| formula | space group | case | theory | remark | result |
|---|---|---|---|---|---|
| Be2RbP3O10 | C2/c | - | DFT (r2SCAN) | - | rms displacement along one axis at 0 K (Rb) 0.056 Å; rms displacement along one axis at 0 K (Be) 0.061 Å; rms displacement along one axis at 0 K (P) 0.042 Å; rms displacement along one axis at 0 K (O) 0.059 Å |
| SnMnAgS4 | Imma | - | DFT (r2SCAN) | - | mean on site force constant (Ag) 59 N/m; mean on site force constant (Mn) 127 N/m; mean on site force constant (Sn) 164 N/m; mean on site force constant (S) 123 N/m |
| Sr5Sb3F | I4/mcm | - | r2SCAN with spin–orbit coupling | The undoped crystal's own electrons and holes change the coefficient by 10 μV/K or more up to 10¹⁸ per cm³ at 900 K, and the second set's often at heavier doping and lower temperature too. Those values hang on the gap, and on giving electrons and holes the same relaxation time. r2SCAN usually makes a gap too narrow. HSE06 gives these bands a gap of 0.99 eV | undoped carriers of each sign (600 K) 1.6e+16 per cm³; undoped carriers of each sign (900 K) 4.9e+17 per cm³ |
| V2HfSr3O9 | C2 | - | r2SCAN+U and HSE06 | - | highest polar longitudinal frequency 853 cm-1 |
| HfGeSe | P4/nmm | - | DFT (r2SCAN) | without LO-TO splitting | highest zone-center phonon 220 cm⁻¹ |
| monoclinic zinc diphosphide | - | hole carriers | r2SCAN with spin–orbit coupling | The undoped crystal's own electrons and holes change the coefficient by 10 μV/K or more up to 10¹⁸ per cm³ at 900 K, and the second set's often at heavier doping and lower temperature too. Those values hang on the gap, and on giving electrons and holes the same relaxation time. r2SCAN usually makes a gap too narrow. HSE06 gives these bands a gap of 1.45 eV | Seebeck coefficient at 600 K (doping 1e+18 per cm³) 587 μV/K; Seebeck coefficient at 600 K (doping 1e+19 per cm³) 390 μV/K; Seebeck coefficient at 600 K (doping 1e+20 per cm³) 200 μV/K; Seebeck coefficient at 600 K (doping 1e+21 per cm³) 64 μV/K |
| V3CuO8 | P-1 | - | PBEsol+U | - | static dielectric constant 18.1 |
| Sn4SrSe8 | R-3m | - | r2SCAN+rVV10 | without LO-TO splitting | highest zone-center phonon 230 cm⁻¹ |
| Ba2GeP2 | P21/c | conduction electrons | HSE06 with spin–orbit coupling | - | Seebeck coefficient at 300 K (doping 1e+18 per cm³) -505 μV/K; Seebeck coefficient at 300 K (doping 1e+19 per cm³) -311 μV/K; Seebeck coefficient at 300 K (doping 1e+20 per cm³) -143 μV/K; Seebeck coefficient at 300 K (doping 1e+21 per cm³) -34 μV/K |
| Al2Fe3Si3 | P-1 | hole carriers | r2SCAN with spin–orbit coupling | The undoped crystal's own electrons and holes change the coefficient by 10 μV/K or more up to 10¹⁹ per cm³ at 600 K and up to 10²⁰ at 900 K, and the second set's often at heavier doping and lower temperature too. Those values hang on the gap, and on giving electrons and holes the same relaxation time. HSE06 gives these bands a gap of 1.00 eV | Seebeck coefficient at 300 K (doping 1e+18 per cm³) 533 μV/K; Seebeck coefficient at 300 K (doping 1e+19 per cm³) 338 μV/K; Seebeck coefficient at 300 K (doping 1e+20 per cm³) 159 μV/K; Seebeck coefficient at 300 K (doping 1e+21 per cm³) 45 μV/K |
| Mn2PrSi2 | I4/mmm | - | DFT (r2SCAN) | - | mean phonon frequency (Pr) 113 cm-1; mean phonon frequency (Mn) 180 cm-1; mean phonon frequency (Si) 281 cm-1 |
| AlInMgSe4 | I-4 | temperature: 300 K | r2SCAN+rVV10 | - | lattice thermal conductivity (a) 4.8 W/(m K); lattice thermal conductivity (b) 4.8 W/(m K); lattice thermal conductivity (c) 7.1 W/(m K) |